First-principles data

According to vdW-DF-cx, Tl2MnSiSe4(100) (space group I-42m) (4.0 Å thick film) (remark: not the ground state) has a largest spin moment on one atom of 4.418 μB.

At the HSE level, a nanosheet of Mn2CoO6 (remark: not the ground state) shows a largest spin moment on one atom of 2.793 μB.

According to TASK, TlCrF6 (space group R-3) has a largest spin moment on one atom of 2.999 μB.

At the GGA-PBEsol level, Li2AgMnCl6 (space group P1) shows a largest spin moment on one atom of 3.629 μB.

According to HSE03, a nanosheet of 2H-VSe2 (3L) has a largest spin moment on one atom of 1.345 μB.

At the HSE level, InCrFBr2 (space group P4/mmm) shows a largest spin moment on one atom of 3.298 μB.

At the r2SCAN+rVV10 level, NiRhF6 (space group R-3) shows a largest spin moment on one atom of 1.806 μB.

At the r²SCAN level, Cs2CuMnI6 (space group I4/mmm) shows a largest spin moment on one atom of 4.266 μB.

At the B3PW91 level, a substitutional Fe impurity at the Co site (Fe_{Co}) in Cu2CoSiO5 (space group C2/m) (sublattice concentration 1/4) (remark: doubtful) shows a largest spin moment on one atom of 3.659 μB.

At the HSE level, the (110) surface of Mn2Au3Al (space group P4mm) (4.8 Å film) shows a largest spin moment on one atom of 4.532 μB.

According to HSE, In2MnHf2S6 (space group C2/m) has a largest spin moment on one atom of 4.476 μB.

At the r2SCAN+rVV10 level, VOBr2 (space group Immm) shows a largest spin moment on one atom of 0.905 μB.

At the AM05 level, a substitutional N impurity at the O site (N_{O}) (6-fold site) in Rb2LaNb2O7Cl (space group P4/mmm) (7.14% N doping) (remark: doubtful: differences from other cells or methods may come from unequal k-meshes, smearings or other settings) shows a largest spin moment on one atom of 0.536 μB.

At the HSE level, the (10-11) surface of CoCu (space group R-3m) (8.5 Å film) shows a largest spin moment on one atom of 2.068 μB.

According to r2SCAN0, a substitutional Cl impurity at the S site (Cl_{S}) (site 1 of 4) in Zr2TiVS8 (space group P-3m1) (sublattice concentration 1/24) (remark: doubtful: the cells may differ in a second way, such as a distortion that only some of them made, so their differences needn't come from the stated change) has a largest spin moment on one atom of 1.545 μB.

According to HSE, a neutral Fe-on-Al antisite in FeAlF6 (space group P-31c) (48-atom cell) has a largest spin moment on one atom of 4.299 μB.

According to rSCAN, TaNbVO6 (space group Cm) has a largest spin moment on one atom of 2.626 μB.

At the r2SCAN+D3(BJ)-ATM level, Li2Cu2TeO6 (space group C2/m) shows a largest spin moment on one atom of 0.653 μB.

At the DD-RSH-CAM level, a substitutional Pb impurity at the In site (Pb_{In}) (6-fold site) in hexagonal ZnIn2S4 (space group P-3m1) (sublattice concentration 1/12) shows a largest spin moment on one atom of 0.179 μB.

According to mBEEF, a neutral Sr vacancy (V_{Sr}) in double perovskite Sr2CoNbO6 (space group Fm-3m) (40 atoms/cell) has a largest spin moment on one atom of 3.128 μB.

According to r²SCAN, RbCoBiCl6(11-20) (space group P312) (6.7 Å thick film) (remark: doubtful: the result may have an error that comes from the set-up or the analysis) has a largest spin moment on one atom of 2.543 μB.

At the r²SCAN level, a neutral Sb vacancy (V_{Sb}) in NaLi2Sb (space group Fm-3m) (32 atoms/cell) shows a largest spin moment on one atom of 0.042 μB.

According to r2SCAN+rVV10, Co4B6O13 (space group I-43m) (remark: not the ground state) has a largest spin moment on one atom of 2.556 μB.

According to HSE, Sc6ReO12 (space group R-3) has a largest spin moment on one atom of 0.549 μB.

At the HISS level, a film with its surfaces parallel to the (001) planes of Pb2RuBiO6 (~8 Å thick, indexed on the ordered crystal's axes, outermost Pb replaced by Sn) shows a largest spin moment on one atom of 1.601 μB.

According to r²SCAN, a substitutional As impurity at the Te site (As_{Te}) in Rb5NaO2Te (space group P4/mmm) (sublattice concentration 1/4) (remark: doubtful) has a largest spin moment on one atom of 0.743 μB.

According to GGA-PBEsol, CaMnF5 (space group C2/c) (remark: not the ground state) has a largest spin moment on one atom of 3.310 μB.

At the r²SCAN level, a substitutional Tl impurity at the In site (Tl_{In}) in In2CuMnS4 (space group I-42m) (sublattice concentration 1/8) shows a largest spin moment on one atom of 4.265 μB.

According to HSE03, Rb4IrO4(010) (space group C2/m) (12.9 Å thick film) has a largest spin moment on one atom of 1.407 μB.

At the r²SCAN level, a neutral vanadium antisite on the Cu site (2-fold site) in vesignieite (BaH2Cu3V2O10) (space group C2/m) (36 atoms/cell) (remark: not the ground state; doubtful: differences from other cells or methods may come from unequal k-meshes, smearings or other settings) shows a largest spin moment on one atom of 1.577 μB.

At the GGA-PBEsol level, a substitutional La impurity at the Pu site (La_{Pu}) in PuH2 (space group Fm-3m) (sublattice concentration 1/8) (remark: not the ground state) shows a largest spin moment on one atom of 4.359 μB.

At the TASK level, KGeVCl6(11-20) (space group P312) (13.0 Å thick film) shows a largest spin moment on one atom of 2.068 μB.